B₃PAsSb (No. 156)
functional: HSE
computed minimum direct band gap: 2.333 eV
harmonic average of the effective mass of holes over crystal directions: 0.260 m_0

Cd₂SbI (No. 122)
functional: PET-MAD-S 1.6 (machine-learned potential)
formation energy per atom: -0.38 eV atom⁻¹

FrRb2Ag3Sb2 (R-3m)
functional: MS2
volume: 34.6 Å^3/atom

Sc₂SeTe₂ (No. 166)
functional: optB86b-vdW
volume: 26.9 Å^3/atom

MgZnGa (No. 194)
functional: r²SCAN
formation energy per atom: -0.11 eV atom⁻¹

PdPbF₆ (No. 166)
functional: RPA@r2SCAN
remark: doubtful: it includes the strain energy of another functional's geometry
formation energy per atom: -1.75 eV atom⁻¹

Pb₂AlTaO₆ (No. 225)
functional: MACE-MPA-0 (machine-learned potential)
volume: 12.5 Å^3/atom

Tl₂SeSO₅ (No. 1)
functional: HSE
computed electronic band gap: 4.15 eV

Nb₂WB₆ (No. 166)
functional: HSE
remark: doubtful: the cell and its end members may not have kept one structure
mixing energy relative to NbB₂ and WB₂ in the P6/mmm structure: -2.718 meV per atom

ordered CaAuP₀.₅Sb₀.₅ (No. 156), 2 GPa
functional: r²SCAN
wavenumber of the lowest-lying optical phonon at the Brillouin zone centre (negative if imaginary): 54.22 cm⁻¹

KLaBaF6 (P3)
functional: r²SCAN
remark: doubtful
computed electronic band gap: 7.28 eV

SrZnCdF₆ (No. 149), +1% (0001) biaxial strain
functional: HSE
volume: 15.7 Å^3/atom